Computed values

MgO (space group Fm-3m), N on O's site next to Ti on Mg's site, charge +2, spin 1/2, about C2v symmetry, nucleus: Mg with 5 O at 2.03 to 2.17 Å and 1 N at 2.18 Å, 2.18 Å from the atom with the most spin, mean of 4 alike by DD-PBE0 on HSE06 geometries → ²⁵Mg quadrupolar coupling constant C_Q 1.91 MHz, spin density integrated over the atom's Voronoi cell 0.013 electrons